Computed values

crystal; space group; system; method; remark; result
a free-standing (001) film of 8 cation layers cut from antipolar orthorhombic (Pbca) HfO2; -; indexed on a 10.0 × 5.2 × 5.0 Å cell, bare; r2SCAN+rVV10; this method missed its lab check; "cation interlayer relaxation Δd_1,2 vs. bulk (counted from the surface inward, top and bottom averaged) -9.8 %; cation interlayer relaxation Δd_2,3 vs. bulk (counted from the surface inward, top and bottom averaged) 1.9 %; cation interlayer relaxation Δd_3,4 vs. bulk (counted from the surface inward, top and bottom averaged) -0.1 %; cation interlayer relaxation Δd_4,5 vs. bulk (counted from the surface inward, top and bottom averaged) 0.1 %"
gas-phase protolysis Ru(EtCp)2 + N2H4 → Ru(NH2NH)(EtCp) + EtCpH; -; EtCpH: 1-ethylcyclopentadiene; PW6B95-D3(BJ)//ωB97X-D3(BJ); "the same calculation in ωB97M-V missed its lab check on activation energies; the saddle lies below the separated products; part of the path wasn't followed, so the barrier may be higher"; activation enthalpy at 298 K relative to the separated reactants on the singlet surface 201.3 kJ/mol
isolated neutral Li–Cd diatomic system; -; lowest potential curve found, separated-atom asymptote set to zero; scalar-relativistic PBE0; not checked against measurements; "pair potential V(r) at r = 0.35 Å 849.3 eV; pair potential V(r) at r = 0.4 Å 598.0 eV; pair potential V(r) at r = 0.45 Å 433.3 eV; pair potential V(r) at r = 0.5 Å 322.8 eV; pair potential V(r) at r = 0.6 Å 191.7 eV; pair potential V(r) at r = 0.7 Å 120.2 eV"
niobium cobalt silicide NbCoSi; Pnma, No. 62; DFT-r2SCAN optimised structure, b_0 < a_0 < c_0; r²SCAN; -; "a-axis ρ₀λ figure of merit in the constant-mean-free-path approximation 65.2 ×10⁻¹⁶ Ω m²; ρλ along the b axis at constant λ 35.5 ×10⁻¹⁶ Ω m²; product of bulk resistivity and electron mean free path for current along c, with constant mean free path 45.3 ×10⁻¹⁶ Ω m²; ρ×λ figure of merit (constant mean free path, from the isotropic average of the conductivity tensor) 45.7 ×10⁻¹⁶ Ω m²"